{"formula": "a-Si3N4 with 4.3 NH2/nm² and 4.3 NH/nm²", "case": "etch step (*N)2(*NH)SiF + HF(g) + H2O(g) → (*N)(*NH)SiF2 + *NH + H2O(g) (HF breaking the Si-N back bond (to *N), with H2O as the proton's relay), 1.16 nm² slab cell, reaction at the Si with starting bonds of 1.61 Å to F and 1.70, 1.78 and 1.82 Å to N, of which the 1.78 Å one is cleaved", "xc": "rev-vdW-DF2//r2SCAN+rVV10", "remark": "not checked against measurements; one patch of a glass that a learned potential made; one site of one small amorphous model; the surface is metastable, as it has a lower form", "simultaneous adsorption energy of both reactant molecules (below zero when bound) [eV]": -1.59}
{"formula": "amorphous SiO2 with 1.4 × 10¹⁴ free OH groups/cm²", "case": "etch step (*O)3Si(OH) + HF(g) + H2O(g) → (*O)2SiF(OH) + *OH + H2O(g) (HF breaking the Si-O back bond, with H2O as the proton's relay), Si site with initial Si-O bond lengths of 1.62, 1.63, 1.65 and 1.66 Å, cleavage of the 1.66 Å bond, 1.45 nm² surface cell", "xc": "r2SCAN+rVV10", "remark": "not checked against measurements; one patch of a glass that a learned potential made; one site of one small amorphous model; the surface is metastable, as it has a lower form", "simultaneous adsorption energy of both reactant molecules (below zero when bound) [eV]": -1.34}